1. CoRhI6 (R3): r2SCAN+rVV10 enthalpy of formation -0.3 eV/atom
2. KYBeF6 (P21/m): DFT (r2SCAN) magnetic moment 0.0 μ_B/atom
3. CsLuTa2O7 (R3): DFT (r2SCAN) average volume per atom 21 Å^3/atom
4. V2O5 (C2/m): DFT (r2SCAN) enthalpy of formation -2.4 eV/atom [observed: V2O5 (Pmmn): formation enthalpy = -1600 kJ/mol (298 K)]